Task: estimate the r2SCAN with HSE06's opening result for amorphous SiO2/largely crystalline HfO2 with an oxide layer of 50% In and 50% Nd (remark: a learned potential made the glass; 4f levels left out).
Answer: calculated slab band gap 4.361 eV

Q: What does r2SCAN+rVV10 give for Pm-3m Sc3InN(110) on P42/mnm TaO2(100)?
A: The interface separation energy is 1.95 J m⁻², the minimum interfacial distance is 2.02 Å and the contact potential across the interface is -1.76 eV.

Task: estimate the DFT (r2SCAN) result for crystalline Ag3Nb in contact with a-Al2O3, with 4.5 O/nm² at the interface (remark: a learned potential made the glass; this method failed its lab check).
Answer: effective work function (EWF) 4.937 eV

Q: What does DFT (r2SCAN) give for WRh3 on AlGaSb2(001)?
A: The interfacial energy per unit area (γ_int) is 0.38 J m⁻².

Q: What does r2SCAN+rVV10 give for a NiAl(110)/Ta2C(01−12) (anti-CdI2 type) stack?
A: The work of interfacial separation per unit area is 3.28 J m⁻², the adhesion work (no more than twice the surface energy of the metal) is 3.28 J m⁻², the contact angle (CA) is 50 ° and the interfacial distance is 1.87 Å.

Q: What does r2SCAN+rVV10 give for rhombohedral LiPb(11-20) on top of rhombohedral GeTe(11-20)?
A: The minimum interfacial distance is 2.67 Å and the interface dipole potential is -0.65 eV.

Q: What does DFT (r2SCAN) give for Al substituting for Si at the type-A CoSi2(111)/Si(111) interface (areal density 1.95 × 10¹⁴ cm⁻²) (remark: the contact is strongly strained; an idealized interface; this method failed its lab check)?
A: The segregation energy from bulk Si is -1.45 eV, the interfacial segregation energy relative to bulk CoSi2 is -0.50 eV and the dopant energy difference (CoSi2 interior minus Si interior) is -0.95 eV.

Task: estimate the r2SCAN+rVV10 with HSE06 band edges result for 1L-W0.25Mo0.75S2/1L-ZrSSe.
Answer: Ec(Mo0.75W0.25S2) - Ec(ZrSSe) 0.839 eV

Task: estimate the DFT (r2SCAN) result for the V2H/Si(001) interface.
Answer: interfacial energy per unit area (γ_int) 0.58 J m⁻²

Q: What does r2SCAN+rVV10 give for trigonal GeO2(10-10) on top of 1L-WS2 (remark: an idealized interface; this method failed its lab check)?
A: The clamped-ion inverse interface capacitance is 9.1 m²/F and the clamped-ion EOT penalty is 3.1 Å.

Task: estimate the r2SCAN+rVV10 result for rhombohedral MoS2(0001) on top of rhombohedral Bi2Te3(0001).
Answer: interface separation energy 0.26 J m⁻², minimum interfacial distance 3.47 Å and interface dipole potential 0.20 eV

Q: What does DFT (r2SCAN) give for the VIr/diamond(111) interface?
A: The interfacial energy per unit area (γ_int) is 3.61 J m⁻².

Task: estimate the DFT (r2SCAN) result for crystalline Hf3Tl in contact with a-Al2O3 (remark: a learned potential made the glass).
Answer: vacuum work function of the electrode cleaved from the insulator 3.946 eV and W_sep (unrelaxed) 3.436 J m⁻²

Task: estimate the r2SCAN+rVV10 result for I4/mcm Ta2Ni(211) on P-6m2 GaSe(0001) (remark: this method failed a lab check: work of separation).
Answer: interface separation energy 1.69 J m⁻²

Task: estimate the r2SCAN+rVV10 with HSE06 band edges result for the tetragonal Hf3Si2(100)/tetragonal ZrO2(001) interface (remark: this method failed a lab check: a barrier's change between two metals on one substrate).
Answer: Schottky barrier height for electrons 1.19 eV and Schottky barrier height for holes 4.50 eV

Task: estimate the r2SCAN with HSE06 band edges result for the VNi2Ga/GaN(000-1) interface (remark: this method failed its lab check).
Answer: Schottky barrier height for electrons 0.86 eV and Schottky barrier height for holes 2.29 eV

Task: estimate the r2SCAN+rVV10 result for Pm-3m TiRu(110) on Fm-3m Rh(110).
Answer: interface separation energy 5.04 J m⁻², minimum interfacial distance 2.39 Å and contact potential across the interface 0.02 eV

Task: estimate the DFT (r2SCAN) result for the ZrN/AlP(001) interface.
Answer: interfacial energy per unit area (γ_int) 1.56 J m⁻²

Q: What does r2SCAN+rVV10 give for cubic ZrMo2(110) on top of cubic CsH(110) (remark: this method failed a lab check: work of separation)?
A: The interface separation energy is 1.34 J m⁻².

Task: estimate the r2SCAN+rVV10 result for monoclinic ScAl3N4(010) [wurtzite (11-20)] on top of hexagonal ZnO(11-20).
Answer: interface separation energy 3.71 J m⁻², minimum interfacial distance 1.84 Å and interface dipole potential -0.83 eV

Task: estimate the r2SCAN with HSE06 band edges result for Ti5Te4 on c-BN(001) (remark: this method failed its lab check).
Answer: Schottky barrier height for electrons 2.77 eV and Schottky barrier height for holes 3.01 eV

Q: What does r2SCAN+rVV10 give for hexagonal Mo2GaC(0001) on top of cubic SrO(100) (remark: this method failed a lab check: work of separation)?
A: The interface separation energy is 1.10 J m⁻².

Q: What does r2SCAN with HSE06 band edges give for Er2Pt on GaAs(001) (remark: this method failed its lab check; 4f levels left out)?
A: The Schottky barrier height for electrons is 0.33 eV and the Schottky barrier height for holes is 0.89 eV.

Task: estimate the r2SCAN+rVV10 result for orthorhombic BaAg2(011) on top of orthorhombic Ca2SnO4(010).
Answer: minimum interfacial distance 2.42 Å and interface dipole potential -2.14 eV

Task: estimate the r2SCAN+rVV10 with HSE06 band edges result for Fm-3m GeTe(111) on Fm-3m Mg2Sn(111).
Answer: Ev(GeTe) - Ev(Mg2Sn) 0.15 eV and Ec(GeTe) - Ec(Mg2Sn) 0.39 eV

In experiments on Cu on Al2O3 (amorphous), the Schottky barrier for electrons is 3.6 eV (ALD film on (100) Si, not crystallized, internal photoemission).
Q: What does r2SCAN+rVV10 with HSE06 band edges give for a Cu(001)/Al2O3(11−20) (corundum structure) stack?
A: The Schottky barrier height for electrons is 3.27 eV.

Task: estimate the r2SCAN+rVV10 result for γ′-Cu3Al(100) on top of hexagonal BeO(10-10) (remark: this method failed a lab check: work of separation).
Answer: interface separation energy 1.04 J m⁻²

Task: estimate the HSE06 with spin–orbit coupling result for an Al0.5625In0.4375As/In0.6875Al0.1875Ga0.125P heterostructure on GaAs(001).
Answer: Ec(In0.6875Al0.1875Ga0.125P) - Ec(In0.4375Al0.5625As) -0.056 eV, Ev(In0.4375Al0.5625As) - Ev(In0.6875Al0.1875Ga0.125P) 0.350 eV, calculated energy gap of Al0.5625In0.4375As 1.669 eV and calculated energy gap of In0.6875Al0.1875Ga0.125P 1.962 eV

Q: What does a dielectric-dependent hybrid with spin–orbit coupling give for β-Ga2O3/β-In0.25Ga1.75O3 on β-In0.25Ga1.75O3(010) (remark: this method failed a lab check: barrier for holes)?
A: The Ev(β-Ga2O3) - Ev(β-In0.25Ga1.75O3) is 0.071 eV.

Q: What does r2SCAN+rVV10 with HSE06 band edges give for the hexagonal TaSi2(10-11)/tetragonal Ga2Te5(100) interface (remark: this method failed a lab check: a barrier's change between two metals on one substrate)?
A: The Schottky barrier height for electrons is 0.90 eV and the Schottky barrier height for holes is 0.59 eV.

Q: What does r2SCAN+rVV10 give for fcc Ag(111) on top of cubic InAs(111)A (remark: this method failed a lab check: work of separation)?
A: The interface separation energy is 1.05 J m⁻².

Q: What does DFT (r2SCAN) give for arsenic replacing silicon at the interface between NiSi(010) and Si(001) (areal density 1.69 × 10¹⁴ cm⁻²) (remark: a nearly equal site gives another shift; an idealized interface; this method failed its lab check)?
A: The segregation energy from bulk Si is -0.59 eV, the interfacial segregation energy relative to bulk NiSi is -0.84 eV, the dopant energy difference (NiSi interior minus Si interior) is 0.24 eV and the dopant-induced shift of the electron Schottky barrier is -0.17 eV.